DFT results

- tetragonal AuPb$_{3}$ in I$\bar{4}$2m, tetragonal: r2SCAN real part of the relative permittivity at 633 nm -20, imaginary part of the dielectric function at 633 nm 28
- USc2NbC4 in P2/m: r2SCAN real part of the relative permittivity at 633 nm 10, imaginary part of the dielectric function at 633 nm 15
- monoclinic Sr$_{2}$PtGaN in P2$_{1}$/m, monoclinic: r2SCAN real part of the relative permittivity at 633 nm 2.6, imaginary part of the dielectric function at 633 nm 1.9
- orthorhombic La$_{2}$Zn in Cmcm, orthorhombic: r2SCAN real part of the relative permittivity at 633 nm -13, imaginary part of the dielectric function at 633 nm 25